DFT results

Compound  Case  Theory  Remark  Initial-state contribution to the oxygen 1s chemical shift from oxygen bonded to carbon in CO vapour [eV]
aminated m-HfO2(001) (3.8 μ-NH2 nm⁻², 3.8 μ-OH nm⁻²)  O atom (bonded to C) of intact adsorbed CO, adsorbate coverage of 0.95 per nm²  r2SCAN ΔSCF on r2SCAN+rVV10 geometries  not checked against measurements; the surface is metastable, as it has a lower form  0.25